Calculated properties

## Ba1 Mn1 S6 Si2 (C2/c)
r2SCAN meta-GGA results
bulk modulus: 50 GPa

## Ba1 Se4 Si1 Sr1 (P21/m)
r2SCAN+rVV10 results
bulk modulus: 32 GPa

## Nb2Se3S (P3m1)
r2SCAN+rVV10 results
bulk modulus: 47 GPa

## Co1 Fe3 (P4/mmm)
r2SCAN meta-GGA results
bulk modulus: 198 GPa

## Cu1 Rh2 Sn2 (Pmma)
r2SCAN meta-GGA results
bulk modulus: 156 GPa

## B1 Se2 Ti6 (P-62m)
r2SCAN meta-GGA results
bulk modulus: 152 GPa

## bismuth oxytelluride (Bi2O2Te) (I4/mmm)
r2SCAN meta-GGA results
bulk modulus: 80 GPa

## Sc3As2 (P4/m)
r2SCAN meta-GGA results
bulk modulus: 85 GPa